[r2SCAN+rVV10 shifted to the HSE06 gap] NH₄OCN (space group P4/nmm, No. 129): refractive index n (λ → ∞) = 1.61, high-frequency dielectric constant = 2.60, refractive index n (λ = 589 nm) = 1.63, optical birefringence (λ → ∞) = 0.379, birefringence (λ = 589 nm) = 0.400, Abbe value = 53
[r2SCAN+rVV10 shifted to the HSE06 gap] barium bismuth nitride Ba₃BiN₂ (space group Cmcm, No. 63): refractive index n (λ → ∞) = 3.02, high-frequency dielectric constant = 9.14, refractive index n (λ = 589 nm) = 3.76, optical birefringence (λ → ∞) = 0.224, birefringence (λ = 589 nm) = 0.624, lowest photon energy with direct absorption coefficient α_dir ≥ 1 μm⁻¹ = 1.37 eV
[r2SCAN shifted to the HSE06 gap] sodium yttrium scandium selenide Na₄YSc₃Se₈ (space group R-3m, No. 166): refractive index n (λ → ∞) = 2.45, high-frequency dielectric constant = 6.00, refractive index n (λ = 589 nm) = 2.66, optical birefringence (λ → ∞) = 0.180, birefringence (λ = 589 nm) = 0.275, lowest photon energy with direct absorption coefficient α_dir ≥ 1 μm⁻¹ = 3.01 eV
[r2SCAN+rVV10 shifted to the HSE06 gap] actinium platinum bromide AcPtBr (space group P-3m1, No. 164): refractive index n (λ → ∞) = 3.50, high-frequency dielectric constant = 12.3, refractive index n (λ = 589 nm) = 3.47, optical birefringence (λ → ∞) = 1.204, birefringence (λ = 589 nm) = 1.282, lowest photon energy with direct absorption coefficient α_dir ≥ 1 μm⁻¹ = 1.37 eV